Relaxed structures from a DFT study of Ti on B's site in Al7BN8 (Cm)

They can include metastable forms and reference structures, such as a clean host or a free molecule. Learned potentials proposed many of the starting structures, and made any amorphous part.

A periodic cell (Al42B5N48Ti, charge -3, atomic moments summing to 1.6 μB), relaxed in r2SCAN with forces of up to 0.27 eV/Å left:
96
Lattice="9.7657 0 0.0055 4.8829 -9.1373 0.0027 -0.0177 0 -10.5579" pbc="T T T"
N 7.972 -9.129 -10.491
N 7.992 -3.057 -10.525
Al 9.86 -3.045 -10.536
Al 4.975 -0.016 -10.534
Al 7.359 -7.553 -9.709
N 10.406 -7.599 -9.702
Al 12.268 -7.595 -9.732
Al 2.485 -4.615 -9.707
Al 2.47 -1.558 -9.675
N 5.513 -1.557 -9.668
N 5.477 -7.619 -9.639
N 10.363 -4.593 -9.646
N 5.488 -4.548 -9.625
Al 7.369 -4.538 -9.631
Al 7.37 -1.564 -9.639
N 10.35 -1.504 -9.625
N 8.044 -7.312 -8.035
N 3.16 -1.796 -7.992
Al 4.888 -7.592 -7.854
Al 9.874 -7.541 -7.926
N 12.733 -7.509 -7.879
N 3.02 -4.765 -7.875
Al 4.923 -4.592 -7.852
Al 9.816 -4.556 -7.866
Al 4.989 -1.591 -7.892
N 7.908 -4.358 -7.785
N 7.849 -1.646 -7.781
Al 9.777 -1.534 -7.84
B 12.222 -6.102 -7.08
N 5.422 -9.133 -7.017
Ti 7.648 -9.117 -7.003
N 10.302 -9.127 -6.99
Al 12.225 -9.107 -6.955
N 5.525 -6.088 -6.974
N 10.583 -6.066 -7.041
Al 7.367 -5.987 -6.983
Al 2.499 -3.176 -6.99
N 5.717 -3.069 -6.995
N 10.418 -3.052 -6.998
B 7.338 -3.031 -6.992
N 12.731 -6.104 -5.606
N 7.894 -3.034 -5.389
N 8.021 -6.098 -5.25
Al 9.921 -6.097 -5.266
Al 9.792 -3.054 -5.265
Al 4.956 -9.135 -5.247
Al 9.822 -9.126 -5.155
N 12.832 -9.096 -5.203
Al 4.824 -6.101 -5.22
N 3.12 -3.091 -5.235
Al 5 -3.049 -5.248
N 3.108 -0.014 -4.932
N 5.512 -7.613 -4.353
N 5.527 -4.579 -4.371
Al 7.393 -4.588 -4.36
N 10.406 -4.553 -4.362
Al 7.383 -7.561 -4.257
N 10.438 -7.596 -4.328
Al 12.342 -7.496 -4.265
Al 2.568 -4.691 -4.296
Al 2.492 -1.61 -4.258
N 5.531 -1.537 -4.327
Al 7.394 -1.49 -4.335
N 10.365 -1.55 -4.335
Al 4.853 -7.554 -2.6
Al 9.884 -7.604 -2.562
Al 4.858 -4.636 -2.618
Al 9.884 -4.565 -2.582
Al 4.937 -1.574 -2.56
Al 9.819 -1.49 -2.556
N 7.956 -4.691 -2.532
N 7.917 -1.471 -2.495
N 12.748 -7.963 -2.401
N 7.955 -7.437 -2.448
N 2.978 -4.242 -2.44
N 3.026 -1.625 -2.441
Al 12.359 -6.092 -1.906
N 5.537 -9.094 -1.724
Al 7.38 -9.098 -1.694
N 5.753 -6.085 -1.72
B 7.375 -6.069 -1.713
N 10.476 -6.079 -1.733
N 5.529 -3.106 -1.724
Al 7.369 -3.095 -1.703
B 2.466 -2.997 -1.687
N 10.555 -3.006 -1.713
N 5.67 -0.052 -1.719
B 7.338 -0.08 -1.687
N 7.895 -6.038 -0.164
N 12.915 -6.093 -0.064
N 2.978 -3.049 -0.132
N 7.887 -0.055 -0.092
Al 4.893 -9.131 -0.001
Al 5.01 -6.08 -0.001
Al 9.797 -6.089 -0.032
Al 4.875 -3.059 -0.007

A periodic cell (Al42B5N48Ti, charge -2, atomic moments summing to 0.9 μB), relaxed in r2SCAN with forces of up to 0.26 eV/Å left:
96
Lattice="9.7657 0 0.0055 4.8829 -9.1373 0.0027 -0.0177 0 -10.5579" pbc="T T T"
Al 9.869 -9.121 -10.536
Al 4.986 -6.099 -10.54
N 12.883 -6.082 -10.521
N 3.101 -0.008 -10.484
Al 7.36 -7.59 -9.664
N 10.391 -7.577 -9.656
Al 7.374 -4.524 -9.709
Al 2.482 -1.576 -9.711
N 5.513 -1.542 -9.697
Al 7.382 -1.545 -9.743
N 5.479 -7.638 -9.619
Al 12.255 -7.573 -9.64
Al 2.489 -4.603 -9.638
N 10.376 -4.587 -9.621
N 5.487 -4.549 -9.649
N 10.369 -1.516 -9.629
N 3.133 -1.725 -7.966
Al 4.887 -7.596 -7.851
Al 9.899 -7.547 -7.882
N 8.027 -7.43 -7.916
Al 4.94 -4.592 -7.872
N 7.91 -4.391 -7.873
Al 5.017 -1.593 -7.923
N 7.846 -1.626 -7.887
Al 9.755 -1.56 -7.86
N 12.737 -7.494 -7.777
N 3.03 -4.764 -7.79
Al 9.817 -4.541 -7.849
B 7.338 -3.049 -7.081
N 5.541 -6.092 -6.999
N 10.602 -6.063 -6.991
B 12.225 -6.097 -6.982
Al 7.385 -5.962 -6.968
Al 2.484 -3.152 -6.967
N 5.696 -3.076 -7.047
N 10.41 -3.043 -6.967
N 0.583 -0.01 -7.028
Ti 2.675 -0.029 -7.028
N 5.421 -0.01 -6.993
Al 7.347 -0.032 -6.959
N 7.847 -3.037 -5.614
N 12.781 -6.099 -5.388
Al 4.915 -6.084 -5.263
N 3.154 -3.037 -5.25
Al 5.052 -3.049 -5.261
Al 9.894 -6.081 -5.238
N 8.014 -6.044 -5.226
Al 9.708 -3.036 -5.207
Al 0.075 -0.004 -5.24
Al 4.965 -0.011 -5.162
N 7.958 -0.043 -5.214
N 7.989 -9.114 -5.037
N 5.536 -4.59 -4.362
N 10.423 -4.554 -4.366
Al 2.522 -4.545 -4.355
N 10.413 -1.517 -4.356
N 5.494 -7.593 -4.341
N 10.416 -7.603 -4.325
Al 12.283 -7.647 -4.334
Al 7.384 -7.525 -4.261
Al 7.462 -4.446 -4.281
Al 2.514 -1.573 -4.27
Al 7.467 -1.645 -4.266
N 5.558 -1.538 -4.332
Al 4.943 -7.65 -2.557
Al 9.834 -7.562 -2.554
Al 5.015 -4.576 -2.582
Al 9.751 -4.5 -2.614
Al 9.747 -1.583 -2.6
Al 5.015 -1.534 -2.56
N 12.803 -7.667 -2.497
N 3.087 -4.442 -2.527
N 3.083 -1.689 -2.459
N 7.924 -7.526 -2.445
N 7.872 -4.902 -2.427
N 7.875 -1.175 -2.406
Al 7.486 -3.047 -1.909
N 10.563 -9.085 -1.716
B 12.229 -9.057 -1.69
B 7.355 -6.151 -1.68
N 5.685 -6.137 -1.713
N 10.422 -6.029 -1.721
Al 12.263 -6.042 -1.701
B 2.499 -3.063 -1.716
N 5.604 -3.059 -1.734
N 10.646 -3.049 -1.715
N 0.662 -0.044 -1.725
Al 2.503 -0.04 -1.688
N 12.771 -9.083 -0.085
N 7.872 -6.101 -0.111
N 3.021 -3.091 -0.149
N 8.037 -3.045 -0.066
Al 9.768 -6.074 -0.009
Al 4.923 -3.056 -0.039
Al 9.899 -3.055 0.001
Al 0.013 -0.006 -0.005

A periodic cell (Al42B5N48Ti, charge -2, atomic moments summing to 2 μB), relaxed in r2SCAN with forces of up to 0.19 eV/Å left:
96
Lattice="9.7657 0 0.0055 4.8829 -9.1373 0.0027 -0.0177 0 -10.5579" pbc="T T T"
Al 9.872 -9.13 -10.532
Al 4.989 -6.086 -10.539
N 12.887 -6.085 -10.531
Al 9.88 -3.059 -10.543
N 3.103 -0.005 -10.507
Al 7.362 -7.575 -9.693
N 10.411 -7.586 -9.674
Al 12.267 -7.582 -9.65
Al 7.371 -4.523 -9.671
Al 2.483 -1.579 -9.714
N 5.532 -1.543 -9.696
Al 7.39 -1.546 -9.702
N 5.477 -7.629 -9.635
Al 2.488 -4.607 -9.636
N 10.371 -4.597 -9.624
N 5.485 -4.54 -9.639
N 10.365 -1.514 -9.639
N 8.052 -7.333 -8.014
N 3.171 -1.826 -8.041
Al 9.881 -7.548 -7.9
Al 4.934 -4.581 -7.862
Al 4.998 -1.595 -7.921
Al 9.782 -1.541 -7.852
Al 4.903 -7.603 -7.849
N 12.741 -7.494 -7.791
N 3.027 -4.784 -7.79
Al 9.814 -4.552 -7.85
N 7.909 -4.367 -7.832
N 7.856 -1.637 -7.847
N 5.536 -6.085 -7
N 10.604 -6.07 -6.995
B 12.221 -6.106 -6.998
Al 7.381 -5.979 -6.996
Al 2.49 -3.151 -6.997
N 5.713 -3.07 -7.022
N 10.414 -3.05 -6.983
B 7.339 -3.04 -7.041
N 0.549 -0.003 -7.021
Ti 2.776 -0.013 -7.016
N 5.427 -0.006 -6.994
Al 7.345 -0.017 -6.965
N 7.866 -3.039 -5.514
N 12.772 -6.101 -5.387
Al 4.964 -9.135 -5.253
Al 4.9 -6.091 -5.274
Al 9.885 -6.097 -5.254
N 3.129 -3.044 -5.256
Al 5.021 -3.041 -5.265
N 8.002 -6.073 -5.244
Al 9.743 -3.039 -5.248
Al 4.928 -0.009 -5.168
N 7.956 -0.022 -5.217
N 7.982 -9.134 -4.927
Al 2.503 -4.553 -4.371
N 5.514 -4.588 -4.365
N 10.394 -4.555 -4.367
N 5.481 -7.587 -4.336
N 10.414 -7.604 -4.327
Al 12.275 -7.64 -4.339
Al 7.372 -7.543 -4.261
Al 7.415 -4.524 -4.339
Al 2.492 -1.584 -4.266
Al 7.428 -1.571 -4.309
N 5.547 -1.54 -4.329
N 10.378 -1.534 -4.346
Al 4.945 -7.635 -2.559
Al 9.832 -7.578 -2.562
Al 4.98 -4.568 -2.588
Al 9.792 -4.538 -2.601
Al 9.79 -1.55 -2.579
Al 4.979 -1.541 -2.566
N 12.804 -7.703 -2.497
N 7.891 -4.807 -2.483
N 3.061 -4.457 -2.541
N 3.057 -1.705 -2.455
N 7.92 -7.478 -2.445
N 7.896 -1.264 -2.442
Al 7.437 -3.046 -1.809
N 10.568 -9.111 -1.727
B 12.23 -9.099 -1.699
N 5.688 -6.106 -1.725
B 7.356 -6.105 -1.698
N 10.424 -6.053 -1.718
Al 12.263 -6.067 -1.7
B 2.486 -3.072 -1.715
N 5.577 -3.06 -1.727
N 10.612 -3.056 -1.721
N 0.668 -0.023 -1.724
Al 2.51 -0.022 -1.701
N 3.001 -3.102 -0.172
N 12.778 -9.11 -0.107
N 7.866 -6.064 -0.149
Al 9.765 -6.087 -0.002
Al 4.903 -3.048 -0.019
N 8.033 -3.047 -0.031
Al 0.021 -0.001 0

A periodic cell (Al105B14N120Ti, charge -3, atomic moments summing to 1.6 μB), relaxed in r2SCAN:
240
Lattice="9.7746 -9.1373 5.2844 -9.7746 -9.1373 -5.2844 4.8652 -9.1373 -10.5552" pbc="T T T"
Al -4.9 -18.266 -15.83
N -1.727 -20.089 -13.305
N -1.716 -16.433 -13.325
Al 0.037 -22.869 -13.138
Al -4.864 -16.72 -13.144
Al 0.052 -13.682 -13.137
N 0.838 -21.351 -12.282
Ti -2.143 -18.262 -12.31
N 0.518 -18.272 -12.282
N -4.251 -15.21 -12.265
N 0.849 -15.195 -12.283
Al -2.41 -15.109 -12.275
N 2.987 -21.326 -10.682
N 2.996 -15.22 -10.686
N -1.91 -12.165 -10.677
Al -0.017 -12.177 -10.562
N 3.118 -24.358 -10.544
Al 0.098 -21.316 -10.539
Al 0.009 -18.273 -10.458
N 3.089 -18.278 -10.548
Al -4.934 -15.23 -10.531
N -1.768 -15.231 -10.534
Al 0.112 -15.23 -10.54
N 3.111 -12.181 -10.541
N -1.812 -18.279 -10.221
Al 2.468 -22.868 -9.655
N 5.473 -16.734 -9.657
N -4.269 -13.715 -9.653
Al 2.485 -13.676 -9.655
N 5.489 -13.725 -9.657
N 5.49 -25.893 -9.647
N 5.501 -22.822 -9.633
N 0.638 -19.802 -9.617
Al 2.497 -19.782 -9.639
N 5.47 -19.823 -9.631
Al 2.507 -16.767 -9.647
N -4.288 -16.733 -9.636
N 0.646 -16.742 -9.62
Al -2.399 -13.725 -9.641
N 0.603 -13.678 -9.644
N 0.595 -10.682 -9.645
Al 2.471 -10.69 -9.649
N 5.478 -10.641 -9.644
Al -2.416 -16.689 -9.543
Al 4.935 -22.846 -7.856
Al 9.826 -19.797 -7.853
Al 4.948 -16.767 -7.872
Al 0.07 -16.727 -7.85
Al 9.818 -16.742 -7.858
Al -4.875 -13.744 -7.888
Al 0.07 -13.716 -7.86
Al 4.942 -13.704 -7.878
Al -4.823 -10.683 -7.867
Al 4.911 -10.684 -7.86
Al 0.069 -10.642 -7.859
N 3.027 -22.942 -7.836
N 7.91 -22.613 -7.782
N 7.911 -19.897 -7.791
Al 0.056 -19.82 -7.846
Al 4.942 -19.782 -7.849
N 3.031 -19.671 -7.793
N 3.037 -16.881 -7.805
N 7.906 -16.661 -7.848
N 7.899 -13.924 -7.839
N -1.836 -13.834 -7.801
N 3.028 -13.592 -7.818
N 2.995 -10.819 -7.81
N -6.736 -10.743 -7.821
N -1.847 -10.577 -7.802
N 3 -7.461 -7.838
N -1.842 -16.569 -7.726
B 7.338 -15.25 -7.06
N 0.645 -21.334 -6.992
Al 2.482 -21.332 -6.98
N 5.693 -21.306 -7.017
B 7.34 -21.292 -7.009
N 10.426 -21.308 -6.994
N 0.814 -18.272 -7.016
B 2.45 -18.279 -7.001
N 5.532 -18.27 -6.997
Al 7.372 -18.258 -6.974
N 10.581 -18.271 -7.011
N -4.039 -15.223 -6.995
B -2.421 -15.234 -6.976
N 0.666 -15.22 -6.984
Al 2.506 -15.23 -6.986
N 5.676 -15.24 -7.049
N 10.411 -15.237 -6.984
Al 7.374 -12.31 -6.995
B -7.317 -12.178 -7.02
N -4.239 -12.214 -7.026
Al -2.399 -12.207 -6.992
N 0.812 -12.185 -7.019
B 2.439 -12.17 -7.014
N 5.53 -12.202 -7.003
N -4.075 -9.16 -7.02
B -2.42 -9.165 -6.998
N 0.674 -9.127 -7.013
Al 2.531 -9.121 -6.981
N 5.421 -9.136 -7.021
N 7.833 -15.242 -5.534
N -6.794 -12.193 -5.474
N 2.951 -6.092 -5.503
N 2.982 -18.274 -5.408
N 12.745 -18.272 -5.395
N -1.894 -15.216 -5.363
N 2.977 -12.177 -5.411
N -1.867 -9.162 -5.396
N 3.13 -21.333 -5.256
Al 5.007 -21.315 -5.259
Al 0.123 -18.271 -5.257
Al 4.889 -18.265 -5.274
Al 9.875 -18.272 -5.257
Al 0.001 -15.223 -5.269
N 3.145 -15.228 -5.264
Al 5.034 -15.227 -5.271
Al 9.714 -15.229 -5.255
Al -4.893 -12.184 -5.308
N -1.745 -12.201 -5.264
Al 0.128 -12.189 -5.264
Al 4.887 -12.185 -5.279
Al -4.745 -9.143 -5.264
Al 0.028 -9.134 -5.291
Al 0.136 -6.085 -5.275
N 8.003 -18.249 -5.244
N 7.995 -12.204 -5.242
N -6.637 -9.129 -5.245
N 3.081 -9.12 -5.218
Al 4.963 -9.138 -5.245
Al -7.268 -7.558 -4.453
N 0.614 -19.815 -4.362
Al 2.498 -19.833 -4.371
N 5.495 -19.767 -4.361
Al 7.377 -19.75 -4.356
Al -2.393 -16.773 -4.358
N 5.508 -16.771 -4.362
N 0.623 -16.725 -4.359
Al 2.509 -16.719 -4.37
N 10.369 -16.736 -4.371
Al 12.24 -16.714 -4.373
N -4.284 -13.675 -4.359
Al -2.399 -13.671 -4.359
N 0.628 -13.728 -4.359
Al 2.511 -13.73 -4.38
N 5.507 -13.684 -4.363
N 10.37 -13.721 -4.366
Al -7.277 -10.694 -4.437
N -4.218 -10.693 -4.408
Al -2.359 -10.695 -4.389
N 0.6 -10.647 -4.354
Al 2.483 -10.626 -4.356
N -4.206 -7.592 -4.414
Al -2.342 -7.588 -4.416
N 0.604 -7.63 -4.359
Al 2.519 -4.587 -4.355
N 0.623 -4.545 -4.365
Al 7.412 -16.712 -4.324
Al 7.411 -13.753 -4.319
N 5.476 -10.694 -4.342
Al 7.362 -10.736 -4.256
Al 2.506 -7.592 -4.328
Al 0.081 -16.754 -2.58
Al 4.983 -16.745 -2.583
Al 9.806 -16.747 -2.592
Al 0.077 -13.695 -2.587
Al 4.982 -13.705 -2.583
Al 9.788 -13.712 -2.59
Al -4.763 -10.737 -2.64
Al 0.052 -10.678 -2.578
Al 4.936 -10.634 -2.567
Al 0.072 -7.613 -2.584
Al 4.884 -7.575 -2.589
Al -4.753 -7.534 -2.647
Al 0.093 -4.577 -2.592
N 7.902 -17.011 -2.458
N -1.839 -16.871 -2.519
N 3.054 -16.616 -2.532
N 3.051 -13.819 -2.544
N -1.836 -13.584 -2.524
N -1.87 -10.784 -2.52
N 3.025 -10.569 -2.516
N 2.984 -7.874 -2.461
N -1.86 -7.498 -2.53
N -1.83 -4.694 -2.532
N 2.992 -4.324 -2.5
N 7.891 -13.45 -2.442
N 7.916 -10.79 -2.433
Al 7.435 -15.229 -1.804
Al 2.546 -6.096 -1.811
N 0.669 -18.26 -1.712
Al 2.516 -18.255 -1.708
Al -2.391 -15.227 -1.707
N 0.827 -15.218 -1.748
B 2.483 -15.196 -1.742
N 5.573 -15.224 -1.738
N 10.58 -15.224 -1.748
B 12.204 -15.234 -1.748
B -2.424 -12.202 -1.708
N 0.658 -12.188 -1.716
Al 2.504 -12.193 -1.705
N 5.688 -12.159 -1.714
B 7.351 -12.149 -1.679
N 0.791 -9.162 -1.733
B 2.442 -9.167 -1.718
Al -2.446 -9.136 -1.716
N 5.527 -9.105 -1.722
Al 7.37 -9.112 -1.692
B -2.413 -6.068 -1.72
N 0.678 -6.095 -1.74
Al -2.372 -3.043 -1.718
N 0.796 -3.026 -1.745
N 3.004 -15.186 -0.208
N 7.867 -12.169 -0.058
N 2.975 -9.163 -0.108
Al 0.126 -15.218 0.012
Al 4.913 -15.231 -0.026
N 8.034 -15.221 -0.02
Al 0.011 -12.191 0.003
N 3.131 -12.177 0.029
Al 5.01 -12.177 0.03
Al 9.768 -12.188 0.013
Al 0.109 -9.147 0.009
Al 4.875 -9.13 -0.004
N 8.019 -9.124 0.039
Al 0.027 -6.087 -0.026
N 3.135 -6.103 -0.03
Al 5.011 -6.089 0.017
Al 0.122 -3.041 0.006
Al 2.516 -13.675 0.914
N 5.496 -13.735 0.925
Al 7.389 -13.749 0.902
Al 2.492 -10.688 0.925
N 5.498 -10.625 0.926
Al 7.382 -10.617 0.929
Al 2.496 -7.593 0.873
N 5.502 -7.634 0.923
Al 2.508 -4.605 0.866
Al 9.852 -10.633 2.703
N 7.932 -10.518 2.769
B 7.351 -9.136 3.569

A periodic cell (Al42B5N48Ti, charge -2, net moment 1 μB), relaxed in HSE06 with forces of up to 0.11 eV/Å left:
96
Lattice="9.7657 0 0.0055 4.8829 -9.1373 0.0027 -0.0177 0 -10.5579" pbc="T T T"
Al 9.872 -9.12 -10.535
Al 4.99 -6.1 -10.538
N 12.885 -6.081 -10.521
N 3.104 -0.008 -10.491
Al 7.362 -7.594 -9.664
N 10.391 -7.576 -9.655
Al 7.374 -4.52 -9.711
Al 2.482 -1.573 -9.72
N 5.515 -1.544 -9.699
Al 7.386 -1.548 -9.744
N 5.478 -7.64 -9.618
Al 12.256 -7.57 -9.636
Al 2.489 -4.605 -9.638
N 10.375 -4.588 -9.623
N 5.487 -4.549 -9.648
N 10.368 -1.519 -9.633
N 3.134 -1.717 -7.972
Al 9.903 -7.547 -7.879
N 8.031 -7.433 -7.917
Al 4.946 -4.598 -7.871
N 7.909 -4.385 -7.871
Al 5.025 -1.591 -7.923
N 7.848 -1.63 -7.884
Al 9.756 -1.563 -7.864
Al 4.888 -7.602 -7.849
N 12.738 -7.488 -7.772
N 3.032 -4.77 -7.787
Al 9.82 -4.54 -7.849
B 7.34 -3.048 -7.083
N 5.543 -6.099 -6.998
N 10.606 -6.062 -6.988
B 12.225 -6.097 -6.984
Al 7.387 -5.962 -6.969
Al 2.488 -3.154 -6.971
N 5.699 -3.079 -7.047
N 10.415 -3.042 -6.973
N 0.591 -0.017 -7.02
Ti 2.667 -0.037 -7.016
N 5.422 -0.01 -6.991
Al 7.347 -0.031 -6.957
N 7.843 -3.035 -5.623
N 12.774 -6.099 -5.393
Al 4.91 -6.084 -5.265
N 3.151 -3.033 -5.253
Al 5.052 -3.048 -5.262
Al 9.891 -6.078 -5.237
N 8.011 -6.04 -5.226
Al 9.707 -3.039 -5.22
Al 0.064 -0.009 -5.235
Al 4.963 -0.008 -5.162
N 7.951 -0.044 -5.21
N 7.979 -9.108 -5.044
N 5.529 -4.59 -4.364
Al 2.52 -4.542 -4.356
N 10.417 -4.55 -4.362
N 10.405 -1.524 -4.354
N 5.489 -7.594 -4.344
N 10.412 -7.602 -4.323
Al 12.28 -7.649 -4.331
Al 7.381 -7.516 -4.258
Al 7.455 -4.446 -4.282
Al 2.511 -1.573 -4.267
Al 7.458 -1.645 -4.263
N 5.55 -1.536 -4.331
Al 4.947 -7.649 -2.557
Al 9.837 -7.562 -2.551
Al 5.017 -4.573 -2.582
Al 9.757 -4.513 -2.606
Al 9.753 -1.571 -2.59
Al 5.017 -1.536 -2.558
N 12.806 -7.67 -2.493
N 3.085 -4.434 -2.526
N 3.082 -1.694 -2.457
N 7.924 -7.519 -2.444
N 7.873 -4.909 -2.424
N 7.876 -1.166 -2.402
Al 7.482 -3.046 -1.912
N 10.569 -9.086 -1.715
B 12.232 -9.056 -1.691
N 5.69 -6.135 -1.713
B 7.358 -6.149 -1.682
N 10.428 -6.036 -1.716
Al 12.266 -6.041 -1.699
B 2.499 -3.062 -1.718
N 5.605 -3.059 -1.732
N 10.649 -3.05 -1.723
N 0.666 -0.038 -1.72
Al 2.504 -0.038 -1.69
N 3.017 -3.091 -0.156
N 12.768 -9.082 -0.088
N 7.868 -6.101 -0.115
N 8.037 -3.046 -0.072
Al 9.766 -6.074 -0.009
Al 4.922 -3.058 -0.039
Al 9.901 -3.057 -0.005
Al 0.013 -0.007 -0.003

A periodic cell (Al42B5N48Ti, charge -3, net moment 2 μB), relaxed in HSE06 with forces of up to 0.11 eV/Å left:
96
Lattice="9.7657 0 0.0055 4.8829 -9.1373 0.0027 -0.0177 0 -10.5579" pbc="T T T"
N 7.976 -9.128 -10.491
N 7.993 -3.06 -10.524
Al 9.864 -3.043 -10.536
Al 4.981 -0.017 -10.535
Al 7.361 -7.553 -9.709
N 10.407 -7.597 -9.706
Al 12.269 -7.59 -9.738
Al 2.485 -4.616 -9.71
Al 2.472 -1.555 -9.674
N 5.514 -1.559 -9.668
N 5.476 -7.618 -9.64
N 10.361 -4.594 -9.645
N 5.485 -4.547 -9.626
Al 7.368 -4.539 -9.628
Al 7.371 -1.567 -9.637
N 10.349 -1.504 -9.621
N 8.052 -7.316 -8.031
N 3.166 -1.796 -7.991
Al 4.881 -7.592 -7.857
Al 9.884 -7.541 -7.927
N 12.727 -7.503 -7.882
N 3.019 -4.771 -7.874
Al 4.925 -4.595 -7.851
Al 9.817 -4.552 -7.864
Al 4.997 -1.594 -7.89
N 7.906 -4.349 -7.779
N 7.844 -1.651 -7.777
Al 9.77 -1.533 -7.84
B 12.222 -6.099 -7.084
N 5.41 -9.132 -7.015
Ti 7.626 -9.12 -7
N 10.298 -9.128 -6.989
Al 12.228 -9.105 -6.953
N 5.527 -6.093 -6.979
N 10.587 -6.063 -7.041
Al 7.369 -5.985 -6.985
Al 2.5 -3.179 -6.989
N 5.721 -3.074 -6.992
B 7.336 -3.031 -6.994
N 10.419 -3.048 -6.998
N 12.727 -6.104 -5.618
N 7.889 -3.033 -5.394
N 8.021 -6.101 -5.252
Al 9.923 -6.097 -5.266
Al 9.79 -3.052 -5.266
Al 4.943 -9.134 -5.245
Al 9.822 -9.128 -5.154
N 12.821 -9.092 -5.198
Al 4.824 -6.102 -5.232
N 3.118 -3.092 -5.234
Al 4.999 -3.053 -5.248
N 3.107 -0.015 -4.933
N 5.505 -7.612 -4.353
N 5.523 -4.585 -4.37
Al 7.393 -4.591 -4.362
N 10.404 -4.552 -4.364
Al 7.381 -7.561 -4.254
N 10.434 -7.596 -4.327
Al 12.336 -7.492 -4.262
Al 2.564 -4.691 -4.295
Al 2.492 -1.611 -4.255
N 5.529 -1.541 -4.325
Al 7.391 -1.487 -4.333
N 10.362 -1.547 -4.337
Al 4.859 -7.565 -2.594
Al 9.887 -7.601 -2.56
Al 4.864 -4.626 -2.612
Al 9.888 -4.566 -2.584
Al 4.941 -1.576 -2.558
Al 9.823 -1.491 -2.554
N 7.957 -4.696 -2.531
N 7.918 -1.467 -2.491
N 12.75 -7.972 -2.396
N 7.954 -7.427 -2.444
N 2.981 -4.23 -2.437
N 3.028 -1.63 -2.436
Al 12.357 -6.09 -1.913
N 5.544 -9.099 -1.721
Al 7.384 -9.096 -1.693
N 5.756 -6.085 -1.726
B 7.376 -6.069 -1.713
N 10.479 -6.077 -1.731
N 5.536 -3.102 -1.72
Al 7.374 -3.096 -1.701
B 2.472 -2.994 -1.687
N 10.561 -3.008 -1.713
N 5.676 -0.052 -1.72
B 7.342 -0.08 -1.689
N 7.889 -6.037 -0.171
N 12.914 -6.089 -0.072
N 2.975 -3.045 -0.136
N 7.885 -0.057 -0.095
Al 4.896 -9.132 0
Al 5.011 -6.081 -0.006
Al 9.793 -6.087 -0.034
Al 4.873 -3.059 -0.008

A periodic cell (Al42B5N48Ti, charge -2, net moment 3 μB), relaxed in HSE06:
96
Lattice="9.7657 0 0.0055 4.8829 -9.1373 0.0027 -0.0177 0 -10.5579" pbc="T T T"
Al 9.877 -9.13 -10.535
Al 4.993 -6.088 -10.54
N 12.888 -6.082 -10.53
Al 9.883 -3.059 -10.548
N 3.106 -0.006 -10.505
Al 7.362 -7.575 -9.694
N 10.408 -7.585 -9.676
Al 12.265 -7.579 -9.65
Al 7.37 -4.523 -9.671
Al 2.484 -1.58 -9.715
N 5.532 -1.544 -9.7
Al 7.391 -1.549 -9.704
N 5.475 -7.63 -9.632
Al 2.488 -4.606 -9.634
N 10.369 -4.596 -9.623
N 5.483 -4.541 -9.638
N 10.364 -1.517 -9.638
N 8.056 -7.334 -8.012
N 3.177 -1.822 -8.038
Al 9.887 -7.545 -7.899
Al 4.936 -4.586 -7.859
Al 5.008 -1.599 -7.922
Al 9.774 -1.541 -7.854
Al 4.893 -7.606 -7.849
N 12.732 -7.487 -7.788
N 3.025 -4.79 -7.785
Al 9.815 -4.549 -7.848
N 7.907 -4.36 -7.83
N 7.85 -1.642 -7.845
N 5.537 -6.093 -7.001
N 10.608 -6.066 -6.992
B 12.219 -6.104 -7.001
Al 7.381 -5.975 -6.997
Al 2.492 -3.154 -6.998
N 5.717 -3.075 -7.021
B 7.338 -3.041 -7.045
N 10.416 -3.045 -6.985
N 0.541 -0.004 -7.019
Ti 2.752 -0.011 -7.017
N 5.414 -0.007 -6.993
Al 7.342 -0.016 -6.965
N 7.861 -3.039 -5.523
N 12.767 -6.101 -5.393
Al 4.898 -6.093 -5.276
Al 9.886 -6.094 -5.252
N 3.13 -3.04 -5.257
Al 5.023 -3.043 -5.265
Al 9.741 -3.039 -5.253
Al 0.069 -0.001 -5.253
N 8.002 -6.075 -5.246
Al 4.928 -0.007 -5.164
N 7.945 -0.023 -5.214
N 7.981 -9.133 -4.934
Al 2.505 -4.55 -4.371
N 5.513 -4.591 -4.367
N 10.393 -4.552 -4.365
N 5.479 -7.591 -4.34
N 10.412 -7.601 -4.325
Al 12.273 -7.64 -4.336
Al 7.373 -7.543 -4.258
Al 7.415 -4.527 -4.339
Al 2.492 -1.583 -4.262
Al 7.425 -1.572 -4.307
N 5.545 -1.541 -4.33
N 10.374 -1.535 -4.346
Al 4.95 -7.636 -2.56
Al 9.835 -7.576 -2.559
Al 4.986 -4.568 -2.588
Al 9.798 -4.545 -2.597
Al 4.983 -1.543 -2.566
Al 9.795 -1.544 -2.575
N 12.806 -7.707 -2.493
N 7.893 -4.814 -2.48
N 3.063 -4.45 -2.539
N 3.058 -1.71 -2.451
N 7.92 -7.471 -2.442
N 7.898 -1.256 -2.439
Al 7.439 -3.046 -1.81
N 10.575 -9.112 -1.729
B 12.234 -9.098 -1.701
N 5.694 -6.107 -1.726
B 7.361 -6.104 -1.7
N 10.43 -6.055 -1.714
Al 12.268 -6.066 -1.7
B 2.49 -3.069 -1.714
N 5.581 -3.061 -1.726
N 10.619 -3.055 -1.726
N 0.673 -0.021 -1.721
Al 2.514 -0.021 -1.7
N 7.862 -6.065 -0.155
N 2.999 -3.101 -0.178
N 12.775 -9.108 -0.11
Al 9.762 -6.085 -0.003
Al 4.901 -3.05 -0.021
N 8.033 -3.049 -0.033
Al 0.021 -0.003 0.001
